compound  symmetry  case  functional  remark  result
NaCoNi2O6  C2/m  (010) surface, 12.5 Å film  HSE06  -  net spin moment 0.13 μB/atom
BiInSb2Se6  No. 8  atomically thin sheet, 2L  HSEsol  doubtful  conduction band minimum below the vacuum level 4.65 eV
Y3Fe8Ni intermetallic  No. 166  neutral Fe monovacancy (7-fold site), simulation box of 36 atoms  r2SCAN  -  electronic density of states near the Fermi level (within about 0.4 eV) 0.726 states/eV per atom; spin polarisation of the electronic states near the Fermi level -50.22 %; net magnetic moment of the simulation cell (spin only) 53.05 μB; maximum spin magnetic moment on a single atom 2.804 μB
YIrSi3  I4mm  (100) surface, 4.2 Å film  MS-PBEl  -  work function Φ 4.32 eV
zircon-type ScVO4  I41/amd  Ti substituting for V, 1 in 8  r2SCAN  -  unit-cell parameter a 6.785 Å; cell parameter along the c axis 6.159 Å; average distance from the impurity site to the 4 nearest atoms 1.802 Å; change in cell volume per atom 0.840 %
GaGe2Sb  No. 122  (110) surface plane, t_film = 8.4 Å  HSE06  -  electronic density of states near the Fermi level (within about 0.2 eV) 0.054 states/eV per atom
hafnium titanium tungsten carbide (Hf3Ti2W3C4)  No. 156  neutral Hf monovacancy (site 2 of 3), 48-site supercell, all Δμ = 0 relative to the elemental phases  HSE06  doubtful: it includes the strain energy of another functional's geometry  formation enthalpy 4.45 eV
Cd2OS  No. 8  (010) surface plane, t_film = 3.9 Å  HISS  -  conduction band minimum below the vacuum level 3.60 eV